Formula & System & Functional & Result & experimental value \\
\hline
Ge & substitutional Al impurity (AlGe) & HSE & transition level above valence band (0/-1) 0.01 eV; transition level below conduction band (0/-1) 0.75 eV & Ge (diamond, Fd-3m): defect level above the valence band = 0.0102 eV (for Al, acceptor) \\
SeZn & In–Al defect pair (InZn–AlZn) & r²SCAN & transition level above valence band (+2/0) 1.78 eV & - \\